MACE-MPA-0 (machine-learned potential) predicts that rhombohedral SnBaTe2 [#166] has a bulk modulus of 33 GPa.
SCAN gives Rb3Na2Br5 [I4/mmm] (at 4 GPa) a calculated smallest direct gap of 4.858 eV.
DFT (PBEsol) gives tetragonal Sr2H2ClBr [#99] (P = 16 GPa) a calculated band gap of 2.59 eV.
revPBE+D3(BJ) predicts that rhombohedral AlInO3 [#155] (ε_biax = +1% in the (0001) plane) has a volume of 10.9 Å³ per atom.
PBE+U gives triclinic Al2V2SrO7 [#1] a net moment of 0.33 μB per atom.
DFT-LDA predicts that tetragonal SnMnIn2Te4 [#121] ((001) plane strained biaxially by +1.6%, remaining dimensions unchanged) has a net moment of 0.00 μB per atom.
r2SCAN meta-GGA predicts that tetragonal AgCs2SbI6 [#123] has a density of 4.735 g/cm³, a mean distance to the nearest neighbour of 3.199 Å, a lattice constant a of 5.979 Å, a lattice constant c of 12.33 Å and a mean distance from the Sb site to its 6 nearest neighbours of 2.995 Å.
DFT (PBEsol) gives monoclinic SnPbS2 [#8] (ε_biax = -4.5% in the (010) plane) a longest distance from Sn to its first shell of neighbours of 2.887 Å and a strain normal to the (010) plane of 3.826 %.
r2SCAN meta-GGA predicts that AgCuCoSn [F-43m] (at 2.5 GPa) (remark: doubtful) has a largest spin moment on one atom of 1.610 μB.
MACE-MPA-0 (machine-learned potential) gives rhombohedral PdMg4O6 [#167] a volume of 11.1 Å³ per atom.
DFT (PBE) predicts that orthorhombic Sn4Ag6CdLi5 [#42] (-3% strain applied along the [001] axis) has a longest distance from Ag to its first shell of neighbours of 3.099 Å and a mean transverse strain of 1.029 %.
DFT (PBE) gives rhombohedral Ga2InN3 [#146] (ε_biax = -1.2% in the (0001) plane) a strain normal to the (0001) plane of 0.662 %.
DFT (PBEsol) predicts that Ti3Mn3InSb [Amm2] (+1.6% biaxial strain in the (001) plane) (remark: doubtful) has a longest distance from Ti to its first shell of neighbours of 3.169 Å and a strain normal to the (001) plane of -1.133 %.
SevenNet-0 (machine-learned potential) predicts that orthorhombic W3VNb2 [#65] has an energy of formation of -0.16 eV per atom.
DFT (PBEsol) predicts that Al2Ti5C3 MAX phase has a density of states within about 0.2 eV of the Fermi level of 0.310 states/eV per atom.
DFT (PBE) predicts that hexagonal In3La5 [#193] (remark: doubtful: it relaxed to a cell whose proportions differ from the given one's by over 8%) has an energy of formation of -0.37 eV per atom.